Computed values

At the r2SCAN+D3(BJ) level, Cu3 Sn1 (P63/mmc, #194) shows a density of states N(E) averaged over approximately EF ± 0.2 eV of 0.252 states/eV per atom.
At the DFT (PBEsol) level, a (101)-oriented surface of beta-Hg (I4/mmm, #139) (12.5 Å slab) shows a density of states N(E) averaged over approximately EF ± 0.2 eV of 0.235 states/eV per atom.
According to PBE+D3(BJ), a 2D sheet of Hf1 Te2 (P-3m1, #164) (2-layer-thick film) has a density of states N(E) averaged over approximately EF ± 0.2 eV of 0.280 states/eV per atom.
According to DFT (PBEsol), the (110) surface of RuCoAl2 (P4/mmm) (4.1 Å film) has a density of states N(E) averaged over approximately EF ± 0.2 eV of 1.445 states/eV per atom.
According to DFT (PBEsol), the (100) surface of Hf2Zr2AuCu (C2/m) (11.2 Å film) has a density of states N(E) averaged over approximately EF ± 0.2 eV of 1.429 states/eV per atom.
At the DFT-LDA level, the (100) surface of CuBiOTe (P4/nmm) (6.0 Å film) (remark: doubtful) shows a density of states N(E) averaged over approximately EF ± 0.2 eV of 0.139 states/eV per atom.
According to optB86b-vdW, the (010) surface of PdSe2 (Pa-3) (9.4 Å film) has a density of states N(E) averaged over approximately EF ± 0.2 eV of 0.421 states/eV per atom.
At the DFT (PBE) level, Al1 Mo1 (Cmmm, #65) shows a density of states N(E) averaged over approximately EF ± 0.2 eV of 0.583 states/eV per atom and a Fermi velocity averaged over the Fermi surface of 6.561 10⁵ m/s.
At the r2SCAN meta-GGA level, a (110)-oriented surface of CsCl-type MnPd (17.4 Å slab) (remark: not the ground state) shows a density of states N(E) averaged over approximately EF ± 0.2 eV of 0.433 states/eV per atom, a spin polarization around the Fermi energy of -33.36 % and a largest atomic spin magnetic moment of 4.247 Bohr magnetons.
According to DFT (PBEsol), a (10-10)-oriented surface of Li5 Mg1 (P-62m, #189) (9.1 Å slab) has a density of states N(E) averaged over approximately EF ± 0.2 eV of 0.551 states/eV per atom.
According to PBE+D3(BJ), rock-salt AlAs (Fm-3m) has a density of states N(E) averaged over approximately EF ± 0.2 eV of 0.423 states/eV per atom and a Fermi velocity averaged over the Fermi surface of 7.436 10⁵ m/s.
At the DFT (PBEsol) level, Ge2 Ni1 Ru1 (P21, #4) (remark: doubtful) shows a density of states N(E) averaged over approximately EF ± 0.2 eV of 0.196 states/eV per atom.
At the DFT (PBEsol) level, a (110)-oriented surface of α-Ta (4.6 Å slab) shows a density of states N(E) averaged over approximately EF ± 0.2 eV of 1.482 states/eV per atom.
At the r2SCAN meta-GGA level, the (11-20) surface of TiNbAlC (P-6m2) (4.6 Å film) shows a density of states N(E) averaged over approximately EF ± 0.2 eV of 0.677 states/eV per atom.
According to DFT (PBEsol), a (001)-oriented surface of Ge2 Ni1 Pd2 Ru1 (P-4m2, #115) (19.5 Å slab) has a density of states N(E) averaged over approximately EF ± 0.2 eV of 0.918 states/eV per atom.
At the DFT (PBEsol) level, a (010)-oriented surface of Ag1 Ca2 Ga1 (Amm2, #38) (6.1 Å slab) shows a density of states N(E) averaged over approximately EF ± 0.2 eV of 0.805 states/eV per atom.
According to revPBE+SOC, Nb1 Ti1 (Cmmm, #65) has a density of states N(E) averaged over approximately EF ± 0.2 eV of 1.713 states/eV per atom and a Fermi velocity averaged over the Fermi surface of 3.542 10⁵ m/s.
According to DFT (PBE), a (001)-oriented surface of Al1 Cu1 (Pmmn, #59) (20.7 Å slab) has a density of states N(E) averaged over approximately EF ± 0.2 eV of 0.321 states/eV per atom.
According to DFT (PBE), the (11-20) surface of PdPtSbI (P3m1) (6.3 Å film) (remark: doubtful) has a density of states N(E) averaged over approximately EF ± 0.2 eV of 0.214 states/eV per atom.
At the r2SCAN meta-GGA level, a (001)-oriented surface of Ge1 Si1 W1 (Cmcm, #63) (11.6 Å slab) (remark: doubtful) shows a density of states N(E) averaged over approximately EF ± 0.2 eV of 0.509 states/eV per atom.
According to LDA (VWN), the (0001) surface of 4H-Ag (P63/mmc) (4.7 Å film) (remark: doubtful) has a density of states N(E) averaged over approximately EF ± 0.2 eV of 0.298 states/eV per atom.
At the DFT (PBEsol) level, a (001) film of CoNiGeSi (about 9 Å thick (on the ordered crystal's own axes), with Ru for the outermost Co) shows a density of states N(E) averaged over approximately EF ± 0.2 eV of 0.412 states/eV per atom.
According to DFT-LDA, a (110)-oriented surface of Ag1 In1 Na1 Y1 (P4mm, #99) (10.3 Å slab) has a density of states N(E) averaged over approximately EF ± 0.2 eV of 0.634 states/eV per atom.
At the DFT (PBEsol) level, Ge2 P2 Te1 (P-3m1, #164) shows a density of states N(E) averaged over approximately EF ± 0.2 eV of 0.410 states/eV per atom.
According to r2SCAN meta-GGA, a (010)-oriented surface of Fe2 O5 Sr3 (Immm, #71) (7.6 Å slab) has a density of states N(E) averaged over approximately EF ± 0.2 eV of 0.215 states/eV per atom, a spin polarization around the Fermi energy of -99.04 % and a largest atomic spin magnetic moment of 3.052 Bohr magnetons.
According to DFT (PBE), the (11-20) surface of CoCu (P-6m2) (7.4 Å film) has a density of states N(E) averaged over approximately EF ± 0.2 eV of 1.026 states/eV per atom and a largest atomic spin magnetic moment of 1.798 Bohr magnetons.
At the WC level, Cu1 P1 Si1 Zr1 (P4/nmm, #129) shows a density of states N(E) averaged over approximately EF ± 0.2 eV of 0.168 states/eV per atom.
According to DFT (PBEsol), the (010) surface of Hf2Nb3 (Fmmm) (9.8 Å film) has a density of states N(E) averaged over approximately EF ± 0.2 eV of 1.480 states/eV per atom.
According to PBE+D3(BJ), the (110) surface of beta-brass (CuZn) (Pm-3m) (6.2 Å film) has a density of states N(E) averaged over approximately EF ± 0.2 eV of 0.360 states/eV per atom.
According to r2SCAN meta-GGA, CoPtCu (P3m1) has a density of states N(E) averaged over approximately EF ± 0.2 eV of 0.818 states/eV per atom, a Fermi velocity averaged over the Fermi surface of 4.053 10⁵ m/s, a spin polarization around the Fermi energy of -62.79 % and a largest atomic spin magnetic moment of 2.042 Bohr magnetons.
At the r2SCAN meta-GGA level, a (100)-oriented surface of Cu6 Pt1 (C2/m, #12) (12.9 Å slab) shows a density of states N(E) averaged over approximately EF ± 0.2 eV of 0.346 states/eV per atom.
According to r2SCAN meta-GGA, a (001)-oriented surface of N3 Ti2 Zr1 (Immm, #71) (18.4 Å slab) has a density of states N(E) averaged over approximately EF ± 0.2 eV of 0.415 states/eV per atom.